Computed values

Cs2AgCoCl6 (space group P-3m1)
functional: WC
remark: doubtful
electron effective mass m*: 2.15 m₀